Computed values

Crystal  Symmetry  System  Method  Remark  Result
TiV3O8  Cmmm  neutral vanadium-site vacancy (v_V) (site 2 of 2), 24-atom cell  DFT-PBEsol  -  density of states within about 0.4 eV of the Fermi level 0.089 states/eV per atom; spin polarisation near the Fermi level 25.67 %; net spin moment of the cell 0.999 μB; largest spin moment on one atom 0.319 μB
ordered W0.25Mo0.75Se0.75Te1.25  Pm  neutral Se-site vacancy (V_Se) (next to 2 Mo and 1 W), 24-atom cell, from the pure elements  PET-OMat-S (machine-learned potential)  doubtful: it includes the strain energy of another functional's geometry  formation energy 1.89 eV
Au4Ag  R-3m  -  DFT-PBEsol  -  calculated band gap 0.00 eV
TaVN2  P-6m2  (11-20) surface, 8.5 Å film  MACE-MPA-0 (machine-learned potential)  -  surface energy 1.97 J/m²